We ran a mean-field microkinetic model on r²SCAN+rVV10//rev-vdW-DF2 (worse than guessing on published processes) on thermal ALD of Ir on Ir(111) from Ir(C2H4)2(acac), then O2 (doses: 10 Pa for 2 s then 100 Pa for 10 s, with 5 s purges, acac: acetylacetonate) (remark: this model missed its lab check; the model has no sink for the precursor's carbon, so any that stays limits growth; self-limited growth) and found that its net Ir GPC at 300 °C is 1.9 atoms/nm² and its net Ir GPC at 400 °C is 2.3 atoms/nm². When the reaction Ru(tmm)(CO)3 → Ru(tmm)(CO)2* + CO* (Ru(tmm)(CO)3 = tricarbonyl(trimethylenemethane)ruthenium) at a full inhibitor layer of benzenethiol (bound by PhSH → C6H5S* + ½ H2; 5.4 per nm²), less one molecule per cell, on clean Cu(111) (1.48 nm² cell) is calculated with r²SCAN+rVV10 (remark: not checked against measurements; the inhibitors move aside, over an unknown barrier), the ΔE_rxn (separated reactants → adsorbed products) is 2.74 eV. We ran rev-vdW-DF2 on Ir_6/α-cristobalite SiO2(101), F coverage 4.9 per nm² (unreacted with the surface) (remark: the same calculation in r2SCAN+rVV10 missed its lab check; rests on an intact structure that is metastable against reacting with the surface; the flat form isn't level) and found that its energy of the heaped or upright form less the flat-lying form is -0.87 eV. We ran rev-vdW-DF2 on the transition state for C diffusion into Si-terminated Mo3Si(110) (1.5 C atoms/nm², between its most stable site on the surface and that up to 2.15 Å deep) and found that its lower frequency of the two C modes orthogonal to the reaction coordinate in a rigid host is 334 cm-1 and its frozen-host vibration frequency of the carbon atom for the harder of its two modes transverse to the path is 757 cm-1. When a Ga atom (neighbours O at 1.89, 1.93, 1.94, 1.99 and 2.06 Å; nearest metal Zn at 2.69 Å; 3.8 Å from the defect) at an O vacancy (charge +1; the missing O was bonded to 3 Ga; nearest metals Ga at 1.6 Å, Ga at 1.7 Å, Ga at 2.6 Å, Ga at 3.3 Å and Ga at 3.4 Å) in amorphous Ga-Zn oxide (Ga:Zn = 5:1) is calculated with LAK on r²SCAN geometries (remark: a learned potential made the glass; the structure isn't a minimum in HSE06; this form is never the stable one in HSE06), the Ns↑ − Ns↓ in the atom's PAW sphere is -0.001 electrons, the p-projected spin density integrated over the atomic PAW sphere is -0.001 electrons and the nd↑ − nd↓ in the atom's PAW sphere is 0.000 electrons. When Cr on Ga's site in beta-Ga2O3 (C2/m) (charge 0, spin 3/2, on the Ga site with 6 O at a mean 2.00 Å, about Cs symmetry, nucleus: Ga with 6 O at 1.94 to 2.08 Å, 3.08 Å from the atom with the most spin, mean of 2 alike) is calculated with DD-PBE0 on HSE06 geometries (remark: the isotropic part lacks core polarization), the gallium-69 contact hyperfine constant is 15.3 MHz and the axial hyperfine coupling constant b of ⁶⁹Ga (with A∥ = a + 2b) is 0.86 MHz. When *SiClI → *SiCl + *I on CoSi2(111) (Si-terminated) is calculated with rev-vdW-DF2 (remark: this method missed its lab check; the saddle has no imaginary mode on a rigid slab), the ETS − EIS, with the adsorbed reactant as initial state is 0.24 eV. We ran PBE0-D3(BJ)//ωB97X-D3(BJ) on the gas-phase dissociative ionization e⁻ + SiEt3Cl → SiEt2Cl⁺ + C2H5 + 2 e⁻ (remark: not checked against measurements) and found that its thermodynamic threshold (T = 0 K) is 10.17 eV. We ran hybrid DFT (HSE06) on a Si atom (bonded to 3 O at 1.64 to 1.65 Å and 1 Si at 2.53 Å; 1.3 Å from the defect's centre; 5.8 Å into the amorphous SiO2 from the interface at the C face (000-1) of 4H-SiC) at an O vacancy (charge 0; 5.4 Å into the amorphous SiO2 from the interface at the Si face (0001) of 4H-SiC) in a stack of nitrided SiO2 on the polar faces of 4H-SiC (remark: one small model of the interface) and found that its IAO atomic charge of silicon in the electronic ground state is 1.42 e. We ran optB88-vdW//r²SCAN+rVV10 on the reaction Mo(PhEt)2 → C16H19Mo* + H* (by C-H scission; Mo(PhEt)2 = bis(ethylbenzene)molybdenum) at a full inhibitor layer of 3-hexyne (bound by hexyne → C6H9* + ½ H2; 3.4 per nm²) on clean W(110) (1.48 nm² cell) (remark: not checked against measurements) and found that its ETS − EIS, with the adsorbed state as initial state (IS) is 2.21 eV. We ran optB88-vdW//rev-vdW-DF2 on the reaction Ru(hfac)* + O* → Ru(CF3C(O)CC(CF3)O)* + OH* on Ru(0001) (hfac: hexafluoroacetylacetonate) (remark: this method puts whole depositions too far uphill) and found that its energy of reaction with all species adsorbed separately is 0.58 eV. When the N vacancy in beta-Si3N4 (P6_3/m) (on the N site with 3 Si neighbours at a mean 1.74 Å, net spin 0 μB at charge -1 and 1 μB at charge -2, in a metastable form at charge -2) is calculated with HISS (remark: such barriers missed their lab check, and real ones can be far lower), the ΔEb for e⁻ capture (Marcus), initial charge state -1 is 0.00 eV. When the Rh vacancy in RhSi (Pnma) is calculated with r²SCAN + dilute-defect thermodynamics with r²SCAN vibrations (remark: this method missed its lab check on diffusion in compounds), the log10 ceq (per lattice site) at 400 °C, stoichiometric composition is -15.6, the log10 of the equilibrium defect concentration per lattice site at 400 °C with 0.2 at.% excess Rh is -25.4 and the log10 of the equilibrium defect concentration per lattice site at 400 °C with 0.2 at.% excess Si is -6.7. We ran DFT (r2SCAN) on the (411) twin boundary in rutile TiO2 (remark: not checked against measurements; may depend on the cell's size; a lower structure may exist; the boundary is a wide layer) and found that its ideal work of separation referenced to relaxed pristine surfaces is 1.09 J/m². We ran r²SCAN-D4/SMD//B3LYP-D4 on the aqueous cleavage of the Si-O bond of Si(C2H5)(OH)2-OSiH3 (a cluster model of a low-k film or a silane's monolayer) by HF (3 further explicit waters, etchant at 1 mol/L, associative path) (remark: this method missed its lab check) and found that its ΔG of the reactant complex vs. separated reactants (25 °C) is 15.5 kJ/mol, its G(first intermediate, adduct) − G(separated reactants) at 25 °C is 61.7 kJ/mol, its relative Gibbs energy of the adduct INT2 (25 °C, separated reactants as zero) is 48.0 kJ/mol and its product-complex free energy at 25 °C, referenced to the free reactants is 8.5 kJ/mol. When TiF4 adsorbed on bare C54-TiSi2(001) (coverage 0.64 per nm², intact) is calculated with r²SCAN+rVV10 (remark: the thin slab distorts; the surface is metastable, as it has a lower form), the deformation energy of the substrate is 0.39 eV, the ΔE_def of the adsorbate is 2.81 eV, the interaction energy (E_int) of the distorted fragments, adsorbate and surface is -5.95 eV, the E_ads,nl (nonlocal dispersion part of the adsorption energy) is -0.31 eV, the ZPE change on adsorption is 0.00 eV and the highest-frequency harmonic mode of the adsorbate is 688 cm-1. We ran DFT (LDA) on Mg/Zr co-substituted wurtzite-type AlN with cation fractions x_Mg = 12.5% and x_Zr = 12.5% and the dopants segregated into completely filled [0001] columns (stress-free, Al36Mg6Zr6N48 cell, single domain) (remark: the same calculation in r2SCAN+rVV10 missed its lab check) and found that its 33 component of the piezoelectric strain tensor d is 11.9 pm/V, its 31 component of the piezoelectric strain tensor d is -4.6 pm/V, its 15 component of the piezoelectric strain tensor d is -3.2 pm/V and its d33,f of a substrate-clamped film along the c axis is 7.84 pm/V. When the reaction SiHCl(g) → SiHCl* (addition to dangling bonds; the Si atom bridges the two sites) at an atom of a step's edge and the lower terrace's nearest (bare C and bare Si) on 4H-polytype SiC, (0001) surface with bilayer steps, remaining dangling bonds terminated by H (2.62 nm² cell) is calculated with HSE06-D3(BJ)//r²SCAN+rVV10 (remark: not checked against measurements), the overall reaction energy, from the separated reactants to the product is -5.21 eV. We ran HSE06-D3(BJ)//r²SCAN+rVV10 on the etch step Cl2(g) → Cl (on 1 Hf and 1 O) + Cl (on 1 Hf) (Cl2 breaking its Cl-Cl bond) on bare a-HfO2 (1.19 nm² cell) (remark: not checked against measurements; one patch of a glass that a learned potential made) and found that its forward activation barrier starting from the adsorbed reactant is 0.08 eV, its transition-state energy relative to the separated reactants is -0.66 eV and its activation barrier in the reverse direction is 0.88 eV. When an adlayer of CO on Ni/Si-terminated NiSi(010) (axes b < a < c) (1.16 nm² cell) is calculated with RPBE//rev-vdW-DF2 (remark: not checked against measurements), the average binding energy per adsorbate at 12.1 per nm², with negative meaning bound is -0.40 eV and the average binding energy per adsorbate at 13.9 per nm², with negative meaning bound is -0.22 eV. We ran transition-state theory with Eckart tunneling on ωB97M-V//ωB97X-D3(BJ) on the gas-phase reaction Hf(N(CH3)2)3Cp + SiH3OH → Hf(N(CH3)2)3(OSiH3) + CpH (second reactant: a molecular model of a lone silanol, in its smallest model; surface modeled: silica) (remark: not checked against measurements) and found that its log₁₀ reaction probability per collision (100 °C, high-pressure limit) is -12.5, its log₁₀ reaction probability per collision (200 °C, high-pressure limit) is -11.2, its log₁₀ reaction probability per collision (300 °C, high-pressure limit) is -10.3 and its log₁₀ reaction probability per collision (400 °C, high-pressure limit) is -9.7. When the band of the Ge-H stretch of GeH bonded to three Si (one mode per cell) at the reacting site before the step Cl* + H* → HCl(g) (at two bonded surface atoms (Si-Cl and Ge-H)) on otherwise hydrogen-terminated Si(110) surface (1.3 nm² cell) is calculated with DFT-PBEsol (remark: not checked against measurements; rough, from few k-points), the IIR per cell (in-plane, x + y) is 130 km/mol. When an O atom (bonded to 3 Ga; 3.66 Å from the defect) at an O vacancy holding one H (charge +1; as H on metal; the missing O was bonded to 1 In, 2 Ga and 1 Zn; nearest metals Ga at 1.8 Å, Zn at 2.1 Å, In at 2.3 Å, Ga at 2.3 Å and Ga at 3.4 Å) in amorphous form of InGaZnO4 is calculated with HSE06 on r²SCAN geometries (remark: such values missed their lab check; a learned potential made the glass), the ¹⁷O C_Q is 5.16 MHz. We ran PBEsol on r²SCAN+rVV10 geometries on a free-standing (001) film of 6 cation layers cut from tetragonal (P42/nmc) Hf0.5Zr0.5O2 (indexed on a 3.6 × 3.6 × 5.2 Å cell, Hf and Zr in alternate planes, with 2 × (O added as a peroxide) on each face per 26 Å² cell) (remark: not checked against measurements) and found that its E_surf (mean of both faces, relative to the crystal and free O2 at 0 K) is 1.68 J/m², its relative energy (references: bulk monoclinic P21/c and free O2, 0 K) is 553.3 meV per cation, its E(parent bulk) − E(monoclinic P21/c bulk) is 106.7 meV per cation, its energy change on O2 uptake by the bare film to form peroxide, per oxygen atom added (negative if favored) is 0.224 eV and its magnitude of the vacuum-level offset between the two faces is 0.00 eV. We ran harmonic transition-state theory on RPBE//rev-vdW-DF2 on the reaction Rh(MeCp)(chd)* + O* → Rh(cyclo[C(CH2)CHCHCHCH])(chd)* + OH* on Rh(211) (chd: 1,3-cyclohexadiene) (remark: a bond is so stretched that an adsorbate may be little more than its pieces) and found that its common logarithm of the rate constant of the back reaction in s⁻¹ per site, at 300 °C and unit coverages is -11.1. We ran DFT (r2SCAN) on the 10 non-hydroxyl O atoms (those within 4 Å of the defect) at interstitial H (charge -1; as a hydroxyl; nearest metals Ga at 2.4 Å, In at 2.6 Å, In at 2.7 Å, Ga at 2.8 Å and Ga at 2.9 Å) in a-In-Ga-O (cation ratio In:Ga = 1:1) (remark: not checked against measurements; a learned potential made the glass; the structure isn't a minimum in HSE06; metals trap two of the electrons, and in HSE06 such forms are almost never as stable as charge +1; includes a lasting rearrangement of the glass; without the cell's charged background, about 0.2 eV higher per unit of positive charge) and found that its mean O 1s binding energy shift in the initial-state approximation, relative to the same atoms without the defect is 0.02 eV. When an As dangling bond bonded to three Ga in the HfO2/GaAs(110) interfacial region (1.1 Å into the GaAs from interface 2, the lower (110) face of GaAs against HfO2) is calculated with hybrid DFT (HSE06) (remark: one site in one model; one charge is only metastable; this method failed its lab check on Si and SiC; includes rebonding), the vertical charge transition level above the GaAs VBM (charge +1 → 0) is 1.00 eV, the E(q = 0, geometry of q = +1) − E(q = 0, relaxed geometry) is 1.59 eV and the offset ΔQ of the potential energy minima in the configuration coordinate diagram, +1/0 is 10.8 amu^½ Å. When polar orthorhombic (Pca21) Hf0.5Zr0.5O2 with Ga on 12.5% of the cation sites and compensating vacancies on 3.12% of the O sites ((001) film at +2% biaxial strain, one quasi-random Hf14Zr14Ga4O62 cell) is calculated with r²SCAN+rVV10 (remark: the polar phase is strongly distorted), the effective coordination number around O is 3.1 and the average bond length lav of O is 2.106 Å. We ran r²SCAN+rVV10 on the reaction Si-O + H2O → Si-OH + H-O of one molecule with one Si-O bond in organosilicate glass (SiCOH) with CH3/Si = 2/3 (Si27C18O45H54 model) (at one 1.63 Å bond picked for a low transition state, with the attacked Si bonded to 4 O, and the leaving O to 2 Si at an angle of 126° to the bond) (remark: barely checked against measurements; the glass is a bond-switching model; probably about 0.2 eV too low, to judge by coupled cluster on molecules) and found that its energy of the transition state with respect to the separated reactants (free molecule and glass) is 0.83 eV and its barrier height from the molecule's lowest-energy configuration adjacent to the bond is 1.31 eV. When an isolated neutral Cl–Mo atom pair (lowest electronic state found, head-on collision, by centre-of-mass energy) is calculated with scalar-relativistic ωB97M-V (remark: not checked against measurements), the closest-approach distance at 1 eV is 1.739 Å, the closest-approach distance at 3 eV is 1.671 Å, the closest-approach distance at 10 eV is 1.515 Å, the closest-approach distance at 30 eV is 1.300 Å, the closest-approach distance at 100 eV is 1.031 Å and the closest-approach distance at 300 eV is 0.795 Å. When an O atom (bonded to 1 In and 2 Ga; 2.69 Å from the defect) at an O vacancy (charge 0; the missing O was bonded to 2 In and 1 Ga; nearest metals In at 1.7 Å, In at 1.8 Å, Ga at 2.4 Å, In at 3.0 Å and Ga at 3.4 Å) in amorphous InGaZnO_x (In/Ga/Zn molar ratio 3/2/1) is calculated with DFT (r2SCAN) (remark: not checked against measurements; a learned potential made the glass; with the core hole its sign may differ), the initial-state O 1s core-level shift (CLS) from the mean O binding energy in the defect-free film is 0.36 eV and the initial-state O 1s core-level shift (CLS) from the same atom's binding energy in the pristine structure is 0.22 eV. When in-plane diffusion of C in the Σ3 (112)/[1-10] symmetric tilt GB of BCC Mo is calculated with DFT (r2SCAN) (remark: this method missed its lab check), the energy of the segregated solute minus that at its most stable site in bulk Mo is -1.34 eV.